DFT results

Crystal & Space group & System & Theory & Remark & Result \\
\hline
MnAl$_{2}$ & Cmcm & Tl replacing Al (next to 6 Al and 6 Mn), substitution level 1/24 & r²SCAN+rVV10 & not the ground state & density of states within about 0.4 eV of the Fermi level 0.452 states/eV per atom; spin polarisation near the Fermi level -28.18 %; net spin moment of the cell 29.3 μB; largest spin moment on one atom 2.890 μB \\
Ta3WCu4Al4 & Cm & - & OFR2 & - & density of states within about 0.4 eV of the Fermi level 0.419 states/eV per atom \\
Ca$_{5}$Ge$_{3}$ & I4/mcm & Si replacing Ge (8-fold site), substitution level 1/12 & rSCAN & - & density of states within about 0.4 eV of the Fermi level 0.486 states/eV per atom \\
Sc$_{4}$NiCu$_{2}$Ga & R$\bar{3}$m & neutral Ni-on-Ga antisite defect, 32-site supercell & BEEF-vdW & - & density of states within about 0.4 eV of the Fermi level 0.762 states/eV per atom \\
TaNbCo$_{3}$Al$_{3}$ & P4mm & Ni replacing Co (next to 4 Al, 4 Co and 4 Ta), substitution level 1/12 & r2SCAN & - & density of states within about 0.4 eV of the Fermi level 0.617 states/eV per atom; spin polarisation near the Fermi level -8.78 %; net spin moment of the cell 13.05 μB; largest spin moment on one atom 1.457 μB \\
TaMnIrRh & I$\bar{4}$m2 & neutral Mn-on-Rh antisite defect, 32-site supercell & HISS & - & density of states within about 0.4 eV of the Fermi level 0.317 states/eV per atom; spin polarisation near the Fermi level -2.89 %; net spin moment of the cell 3.879 μB; largest spin moment on one atom 4.347 μB \\
Au5AgGa2 & I4/mcm & Cu substituting for Ag, 1 in 4 & HSE06 & - & density of states within about 0.4 eV of the Fermi level 0.196 states/eV per atom \\
SrPt$_{3}$P & Pm & - & PBEsol & - & density of states within about 0.4 eV of the Fermi level 0.490 states/eV per atom \\
Ru$_{4}$Rh$_{5}$ & I4/mmm & neutral interstitial O atom, 27-site supercell & mBEEF & - & density of states within about 0.4 eV of the Fermi level 0.880 states/eV per atom \\
Ba2Au5As3 & P-4m2 & - & HSE06 & - & density of states within about 0.4 eV of the Fermi level 0.261 states/eV per atom \\
SrCa8Mg4 & I4/mmm & Ba substituting for Ca (12-fold site), 6.25% Ba & r2SCAN & - & density of states within about 0.4 eV of the Fermi level 0.947 states/eV per atom \\
Ca$_{2}$Zn$_{3}$Ga$_{4}$Al & P$\bar{4}$m2 & neutral Zn vacancy (8-fold site), 30-site supercell & r²SCAN+SOC & - & density of states within about 0.4 eV of the Fermi level 0.312 states/eV per atom \\
Zr$_{5}$AlSn$_{2}$ & C2/c & - & HISS & - & density of states within about 0.4 eV of the Fermi level 0.681 states/eV per atom \\
RuAl$_{6}$ & Cmcm & Hg replacing Al (site 3 of 3), substitution level 1/24 & r²SCAN+rVV10 & - & density of states within about 0.4 eV of the Fermi level 0.255 states/eV per atom \\
MgScAu$_{4}$Al$_{2}$ & R$\bar{3}$m & - & PBEsol & - & density of states within about 0.4 eV of the Fermi level 0.385 states/eV per atom \\
NbWCo$_{4}$ & P$\bar{3}$m1 & Ti replacing Nb, substitution level 1/6 & PBEsol & - & density of states within about 0.4 eV of the Fermi level 1.493 states/eV per atom \\